Computed values

We ran HSE06+D3(BJ) on an O monovacancy near the interface of SnO(001) capped with amorphous Al2O3 (at a depth of 1.5 Å in amorphous Al2O3 from interface 2, 3-fold coordinated by Al) (remark: one site in one model; one charge is only metastable; a lower structure may be missing; this method missed its lab check) and found that its transition level above valence band of amorphous Al2O3 (+2/0) is 3.00 eV and its transition level below conduction band of amorphous Al2O3 (+2/0) is 2.44 eV.
When oxygen interstitial near the heterointerface of an amorphous ZrO2 film on amorphous Al2O3 (distance to interface 1 = 4.9 Å, in a-Al2O3, local coordination 2 Al + 1 O at q = +2, 4 Al at q = -2) is calculated with HSE06 (remark: one site in one model; a metastable level; includes a wider rearrangement of the stack; not converged with the cell's size; this method missed its lab check), the transition level above valence band of amorphous Al2O3 (-1/-2) is 1.56 eV and the transition level below conduction band of amorphous Al2O3 (-1/-2) is 3.88 eV.
When As at the Ga site near the cation-terminated In0.5Ga0.5As(001) interface with Al2O3 on top (9.3 Å into the In0.5Ga0.5As from interface 2, the lower cation-terminated (001) face of In0.5Ga0.5As against Al2O3, at a site bonded to 4 As) is calculated with HSE06 (remark: one site in one model; this method missed its lab check), the transition level above valence band of amorphous Al2O3 (+1/0) is 2.33 eV and the transition level below conduction band of amorphous Al2O3 (+1/0) is 3.11 eV.
We ran HSE06 on O-vacancy defect near the interface of an amorphous Al2O3 film on amorphous SiO2 (distance from interface 1 into the amorphous Al2O3: 1.2 Å) (remark: one site in one model; a metastable level; includes a wider rearrangement of the stack; this method missed its lab check) and found that its transition level above valence band of amorphous Al2O3 (+1/0) is 3.52 eV.
When an As vacancy near the interface of Al2O3 on Ga-terminated GaAs(001) (7.6 Å into the GaAs from interface 1, the upper cation-terminated (001) face of GaAs against Al2O3, at a site bonded to 4 Ga) is calculated with HSE06 (remark: one site in one model; one charge is only metastable; this method missed its lab check), the transition level above valence band of amorphous Al2O3 (+2/+1) is 2.40 eV and the transition level below conduction band of amorphous Al2O3 (+2/+1) is 3.04 eV.
When a C vacancy near the interface of Al2O3 on 4H-SiC(0001) (5.9 Å into the 4H-SiC from interface 2, the C face, (000-1), of 4H-SiC against Al2O3, at a site bonded to 4 Si) is calculated with HSE06 (remark: one site in one model; a metastable level; this method missed its lab check), the transition level above valence band of amorphous Al2O3 (-1/-2) is 5.35 eV and the transition level below conduction band of amorphous Al2O3 (-1/-2) is 0.08 eV.
When a near-interfacial O vacancy in the Al2O3/InP(001) heterostructure (In-terminated substrate) (3.5 Å into the amorphous Al2O3 from interface 1, the upper cation-terminated (001) face of InP against Al2O3, at a site bonded to 3 Al) is calculated with HSE06 (remark: one site in one model; one charge is only metastable; includes a wider rearrangement of the stack; a lower structure may be missing; this method missed its lab check), the transition level above valence band of amorphous Al2O3 (+2/0) is 3.22 eV and the transition level below conduction band of amorphous Al2O3 (+2/0) is 2.22 eV.
When O_i close to the Ge(001)–Al2O3 boundary (0.5 Å into the Ge from interface 2, the lower (001) face of Ge against Al2O3, bonded to 3 Ge at charge 0, bonded to 1 Al + 2 Ge at charge -2) is calculated with HSE06 (remark: one site in one model; one charge is only metastable; includes a wider rearrangement of the stack; the defect moves or rebonds away from this site; not converged with the cell's size; its depth differs with its charge; this method missed its lab check), the transition level above valence band of amorphous Al2O3 (-1/-2) is 3.08 eV and the transition level below conduction band of amorphous Al2O3 (-1/-2) is 2.36 eV.